Calculated properties

Task: estimate the r2SCAN + T-matrix and Boltzmann transport result for Mo on Al's site in AlSb (F-43m) (charge +1, 2 unpaired electrons, no free-carrier scattering, 1e20 defects/cm³) (remark: this method missed its lab check on dopants that give free carriers; the defect's scattering is probably a little low; leaves out scattering by the defect's spin or reorientation).
Answer: average inverse relaxation time for phonon-defect scattering at 0.5 THz (force-constant change ΔK only) 0.052 ns⁻¹, average inverse relaxation time for phonon-defect scattering at 1 THz (force-constant change ΔK only) 0.91 ns⁻¹, average inverse relaxation time for phonon-defect scattering at 1.5 THz (force-constant change ΔK only) 7.4 ns⁻¹, average inverse relaxation time for phonon-defect scattering at 2 THz (force-constant change ΔK only) 35 ns⁻¹ and average inverse relaxation time for phonon-defect scattering at 3 THz (force-constant change ΔK only) 43 ns⁻¹

Task: estimate the r2SCAN + T-matrix and Boltzmann transport result for lead incorporated on the silicon sublattice (PbSi) in β-Si3N4 (with 1 × 10²⁰ cm⁻³ of charge-neutral defects) (remark: this method missed its lab check; this method makes the pure crystal's conductivity far too high).
Answer: average inverse relaxation time for phonon-defect scattering at 2 THz (force-constant change ΔK only) 0.93 ns⁻¹, average inverse relaxation time for phonon-defect scattering at 3 THz (force-constant change ΔK only) 14 ns⁻¹, average inverse relaxation time for phonon-defect scattering at 4 THz (force-constant change ΔK only) 27 ns⁻¹, average inverse relaxation time for phonon-defect scattering at 6 THz (force-constant change ΔK only) 180 ns⁻¹, average inverse relaxation time for phonon-defect scattering at 8 THz (force-constant change ΔK only) 170 ns⁻¹ and average inverse relaxation time for phonon-defect scattering at 12 THz (force-constant change ΔK only) 110 ns⁻¹

Task: estimate the HSE06 (partly with r2SCAN force constants) + T-matrix and Boltzmann transport result for I on Ge's site in diamond-cubic Ge (Fd-3m) (charge +1, no free-carrier scattering, 1e20 defects/cm³) (remark: the same calculation in r2SCAN missed its lab check on dopants that give free carriers; rough, as its electronic state depends on the k-points; the force constants are rough).
Answer: average inverse relaxation time for phonon-defect scattering at 0.5 THz (force-constant change ΔK only) 0.20 ns⁻¹, average inverse relaxation time for phonon-defect scattering at 1 THz (force-constant change ΔK only) 3.8 ns⁻¹, average inverse relaxation time for phonon-defect scattering at 1.5 THz (force-constant change ΔK only) 63 ns⁻¹, average inverse relaxation time for phonon-defect scattering at 2 THz (force-constant change ΔK only) 150 ns⁻¹, average inverse relaxation time for phonon-defect scattering at 3 THz (force-constant change ΔK only) 80 ns⁻¹ and average inverse relaxation time for phonon-defect scattering at 4 THz (force-constant change ΔK only) 96 ns⁻¹

Q: What does r2SCAN + T-matrix and Boltzmann transport give for antimony incorporated on the zinc sublattice (SbZn) in ZnO (q = +2, S = 1/2, n_def = 1 × 10²⁰ cm⁻³, no scattering by free electrons or holes) (remark: this method missed its lab check on dopants that give free carriers; the defect's scattering is probably a little low; leaves out scattering by the defect's spin or reorientation; the longest shear waves are probably too slow)?
A: The average inverse relaxation time for phonon-defect scattering at 0.5 THz (force-constant change ΔK only) is 3.3 ns⁻¹ and the average inverse relaxation time for phonon-defect scattering at 1 THz (force-constant change ΔK only) is 79 ns⁻¹.

Q: What does PBEsol (partly with r2SCAN force constants) + T-matrix and Boltzmann transport give for gallium incorporated on the beryllium sublattice (GaBe) in wurtzite BeO (net charge -1 per defect, number density 1 x 10^20/cm^3, scattering by free charge carriers excluded) (remark: the same calculation in r2SCAN missed its lab check on dopants that give free carriers; the defect's scattering is probably a little low)?
A: The average inverse relaxation time for phonon-defect scattering at 3 THz (force-constant change ΔK only) is 8.2 ns⁻¹, the average inverse relaxation time for phonon-defect scattering at 4 THz (force-constant change ΔK only) is 77 ns⁻¹, the average inverse relaxation time for phonon-defect scattering at 6 THz (force-constant change ΔK only) is 160 ns⁻¹, the average inverse relaxation time for phonon-defect scattering at 8 THz (force-constant change ΔK only) is 160 ns⁻¹, the average inverse relaxation time for phonon-defect scattering at 12 THz (force-constant change ΔK only) is 160 ns⁻¹ and the average inverse relaxation time for phonon-defect scattering at 16 THz (force-constant change ΔK only) is 200 ns⁻¹.

Q: What does PBEsol (partly with r2SCAN force constants) + T-matrix and Boltzmann transport give for zirconium incorporated on the boron sublattice (ZrB) in cubic BN (F-43m) (charge 0, 1 unpaired e⁻, defect conc. 1E20/cm³) (remark: the same calculation in r2SCAN missed its lab check; leaves out scattering by the defect's spin or reorientation; from a small supercell, whose images affect the defect strongly; the force constants are rough; sensitive to a small gap between the defect's levels)?
A: The average inverse relaxation time for phonon-defect scattering at 3 THz (force-constant change ΔK only) is 1.9 ns⁻¹, the average inverse relaxation time for phonon-defect scattering at 4 THz (force-constant change ΔK only) is 9.0 ns⁻¹, the average inverse relaxation time for phonon-defect scattering at 6 THz (force-constant change ΔK only) is 260 ns⁻¹, the average inverse relaxation time for phonon-defect scattering at 8 THz (force-constant change ΔK only) is 220 ns⁻¹, the average inverse relaxation time for phonon-defect scattering at 12 THz (force-constant change ΔK only) is 190 ns⁻¹ and the average inverse relaxation time for phonon-defect scattering at 16 THz (force-constant change ΔK only) is 150 ns⁻¹.

Q: What does r2SCAN + T-matrix and Boltzmann transport give for yttrium incorporated on the indium sublattice (YIn) in InN (with 1 × 10²⁰ cm⁻³ of charge-neutral defects) (remark: this method missed its lab check)?
A: The average inverse relaxation time for phonon-defect scattering at 0.5 THz (force-constant change ΔK only) is 0.018 ns⁻¹, the average inverse relaxation time for phonon-defect scattering at 1 THz (force-constant change ΔK only) is 0.27 ns⁻¹, the average inverse relaxation time for phonon-defect scattering at 1.5 THz (force-constant change ΔK only) is 1.3 ns⁻¹, the average inverse relaxation time for phonon-defect scattering at 2 THz (force-constant change ΔK only) is 5.0 ns⁻¹, the average inverse relaxation time for phonon-defect scattering at 3 THz (force-constant change ΔK only) is 9.0 ns⁻¹ and the average inverse relaxation time for phonon-defect scattering at 4 THz (force-constant change ΔK only) is 4.7 ns⁻¹.

Task: estimate the PBEsol (partly with r2SCAN force constants) + T-matrix and Boltzmann transport result for the nickel interstitial (Ni_i) in sapphire (Al2O3) (with 1 × 10²⁰ cm⁻³ of charge-neutral defects) (remark: the same calculation in r2SCAN missed its lab check).
Answer: average inverse relaxation time for phonon-defect scattering at 2 THz (force-constant change ΔK only) 4.1 ns⁻¹, average inverse relaxation time for phonon-defect scattering at 3 THz (force-constant change ΔK only) 51 ns⁻¹, average inverse relaxation time for phonon-defect scattering at 4 THz (force-constant change ΔK only) 190 ns⁻¹, average inverse relaxation time for phonon-defect scattering at 6 THz (force-constant change ΔK only) 140 ns⁻¹, average inverse relaxation time for phonon-defect scattering at 8 THz (force-constant change ΔK only) 150 ns⁻¹ and average inverse relaxation time for phonon-defect scattering at 12 THz (force-constant change ΔK only) 170 ns⁻¹

Q: What does r2SCAN + T-matrix and Boltzmann transport give for Se on O's site in rutile SnO2 (P42/mnm) (neutral, Se relaxed off the site, 1e20 defects/cm³) (remark: this method missed its lab check)?
A: The average inverse relaxation time for phonon-defect scattering at 1.5 THz (force-constant change ΔK only) is 1.3 ns⁻¹, the average inverse relaxation time for phonon-defect scattering at 2 THz (force-constant change ΔK only) is 5.8 ns⁻¹, the average inverse relaxation time for phonon-defect scattering at 3 THz (force-constant change ΔK only) is 82 ns⁻¹, the average inverse relaxation time for phonon-defect scattering at 4 THz (force-constant change ΔK only) is 71 ns⁻¹, the average inverse relaxation time for phonon-defect scattering at 6 THz (force-constant change ΔK only) is 80 ns⁻¹ and the average inverse relaxation time for phonon-defect scattering at 8 THz (force-constant change ΔK only) is 120 ns⁻¹.

Task: estimate the r2SCAN + T-matrix and Boltzmann transport result for potassium incorporated on the gallium sublattice (KGa) in β-Ga2O3 (q = -2 defects on Ga(oct) sites at 1E20/cm³, excl. free-carrier scattering) (remark: this method missed its lab check on dopants that give free carriers; the defect's scattering is probably a little low).
Answer: average inverse relaxation time for phonon-defect scattering at 1.5 THz (force-constant change ΔK only) 6.0 ns⁻¹, average inverse relaxation time for phonon-defect scattering at 2 THz (force-constant change ΔK only) 56 ns⁻¹, average inverse relaxation time for phonon-defect scattering at 3 THz (force-constant change ΔK only) 100 ns⁻¹, average inverse relaxation time for phonon-defect scattering at 4 THz (force-constant change ΔK only) 120 ns⁻¹ and average inverse relaxation time for phonon-defect scattering at 6 THz (force-constant change ΔK only) 95 ns⁻¹

Task: estimate the HSE06 (partly with r2SCAN force constants) + T-matrix and Boltzmann transport result for Cr on Al's site in zinc-blende AlAs (F-43m) (charge -1, 4 unpaired electrons, no free-carrier scattering, 1e20 defects/cm³) (remark: the same calculation in r2SCAN missed its lab check on dopants that give free carriers; the defect's scattering is probably a little low; leaves out scattering by the defect's spin or reorientation; from a small supercell, whose images affect the defect strongly; the force constants are rough).
Answer: average inverse relaxation time for phonon-defect scattering at 0.5 THz (force-constant change ΔK only) 0.45 ns⁻¹, average inverse relaxation time for phonon-defect scattering at 1 THz (force-constant change ΔK only) 23 ns⁻¹, average inverse relaxation time for phonon-defect scattering at 1.5 THz (force-constant change ΔK only) 170 ns⁻¹, average inverse relaxation time for phonon-defect scattering at 2 THz (force-constant change ΔK only) 130 ns⁻¹, average inverse relaxation time for phonon-defect scattering at 3 THz (force-constant change ΔK only) 77 ns⁻¹ and average inverse relaxation time for phonon-defect scattering at 4 THz (force-constant change ΔK only) 61 ns⁻¹

Task: estimate the HSE06 (partly with r2SCAN force constants) + T-matrix and Boltzmann transport result for antimony incorporated on the zinc sublattice (SbZn) in ZnSe (net charge +1 per defect, number density 1 x 10^20/cm^3, scattering by free charge carriers excluded) (remark: the same calculation in r2SCAN missed its lab check on dopants that give free carriers; the defect's scattering is probably a little low; from a small supercell, whose images affect the defect strongly).
Answer: average inverse relaxation time for phonon-defect scattering at 0.5 THz (force-constant change ΔK only) 1.3 ns⁻¹, average inverse relaxation time for phonon-defect scattering at 1 THz (force-constant change ΔK only) 140 ns⁻¹, average inverse relaxation time for phonon-defect scattering at 1.5 THz (force-constant change ΔK only) 83 ns⁻¹, average inverse relaxation time for phonon-defect scattering at 2 THz (force-constant change ΔK only) 57 ns⁻¹ and average inverse relaxation time for phonon-defect scattering at 3 THz (force-constant change ΔK only) 30 ns⁻¹

Q: What does PBEsol (partly with r2SCAN force constants) + T-matrix and Boltzmann transport give for interstitial Ta in diamond cubic Si (Fd-3m) (charge +2, 3 unpaired electrons, no free-carrier scattering, 1e20 defects/cm³) (remark: the same calculation in r2SCAN missed its lab check on dopants that give free carriers; leaves out scattering by the defect's spin or reorientation)?
A: The average inverse relaxation time for phonon-defect scattering at 1 THz (force-constant change ΔK only) is 0.016 ns⁻¹, the average inverse relaxation time for phonon-defect scattering at 1.5 THz (force-constant change ΔK only) is 0.11 ns⁻¹, the average inverse relaxation time for phonon-defect scattering at 2 THz (force-constant change ΔK only) is 0.52 ns⁻¹, the average inverse relaxation time for phonon-defect scattering at 3 THz (force-constant change ΔK only) is 33 ns⁻¹, the average inverse relaxation time for phonon-defect scattering at 4 THz (force-constant change ΔK only) is 120 ns⁻¹ and the average inverse relaxation time for phonon-defect scattering at 6 THz (force-constant change ΔK only) is 190 ns⁻¹.

Task: estimate the r2SCAN + T-matrix and Boltzmann transport result for interstitial Al in zinc-blende BP (F-43m) (charge +2, 1 unpaired electron, no free-carrier scattering, 1e20 defects/cm³) (remark: this method missed its lab check on dopants that give free carriers; leaves out scattering by the defect's spin or reorientation; the force constants are rough; sensitive to a small gap between the defect's levels).
Answer: average inverse relaxation time for phonon-defect scattering at 1.5 THz (force-constant change ΔK only) 0.028 ns⁻¹, average inverse relaxation time for phonon-defect scattering at 2 THz (force-constant change ΔK only) 0.091 ns⁻¹, average inverse relaxation time for phonon-defect scattering at 3 THz (force-constant change ΔK only) 0.53 ns⁻¹, average inverse relaxation time for phonon-defect scattering at 4 THz (force-constant change ΔK only) 2.0 ns⁻¹, average inverse relaxation time for phonon-defect scattering at 6 THz (force-constant change ΔK only) 18 ns⁻¹ and average inverse relaxation time for phonon-defect scattering at 8 THz (force-constant change ΔK only) 76 ns⁻¹

Task: estimate the PBEsol (partly with r2SCAN force constants) + T-matrix and Boltzmann transport result for the sodium interstitial (Na_i) in InP (net charge +1 per defect, number density 1 x 10^20/cm^3, scattering by free charge carriers excluded) (remark: the same calculation in r2SCAN missed its lab check on dopants that give free carriers; the defect's scattering is probably a little low).
Answer: average inverse relaxation time for phonon-defect scattering at 0.5 THz (force-constant change ΔK only) 0.023 ns⁻¹, average inverse relaxation time for phonon-defect scattering at 1 THz (force-constant change ΔK only) 0.73 ns⁻¹, average inverse relaxation time for phonon-defect scattering at 1.5 THz (force-constant change ΔK only) 12 ns⁻¹, average inverse relaxation time for phonon-defect scattering at 2 THz (force-constant change ΔK only) 63 ns⁻¹ and average inverse relaxation time for phonon-defect scattering at 3 THz (force-constant change ΔK only) 17 ns⁻¹

Q: What does PBEsol (partly with r2SCAN force constants) + T-matrix and Boltzmann transport give for the sodium interstitial (Na_i) in cubic diamond (C) (net charge -1 per defect, number density 1 x 10^20/cm^3, scattering by free charge carriers excluded) (remark: the same calculation in r2SCAN missed its lab check on dopants that give free carriers; from a small supercell, whose images affect the defect strongly)?
A: The average inverse relaxation time for phonon-defect scattering at 4 THz (force-constant change ΔK only) is 1.8 ns⁻¹, the average inverse relaxation time for phonon-defect scattering at 6 THz (force-constant change ΔK only) is 12 ns⁻¹, the average inverse relaxation time for phonon-defect scattering at 8 THz (force-constant change ΔK only) is 56 ns⁻¹, the average inverse relaxation time for phonon-defect scattering at 12 THz (force-constant change ΔK only) is 270 ns⁻¹, the average inverse relaxation time for phonon-defect scattering at 16 THz (force-constant change ΔK only) is 230 ns⁻¹ and the average inverse relaxation time for phonon-defect scattering at 24 THz (force-constant change ΔK only) is 220 ns⁻¹.

Task: estimate the r2SCAN + T-matrix and Boltzmann transport result for Be on Ga's site in ZnInGaO4 (R3m) (ordered model, charge -1, no free-carrier scattering, 1e20 defects/cm³) (remark: this method missed its lab check on dopants that give free carriers; the defect's scattering is probably a little low; the real, disordered material conducts heat much less well).
Answer: average inverse relaxation time for phonon-defect scattering at 1 THz (force-constant change ΔK only) 0.29 ns⁻¹ and average inverse relaxation time for phonon-defect scattering at 1.5 THz (force-constant change ΔK only) 1.9 ns⁻¹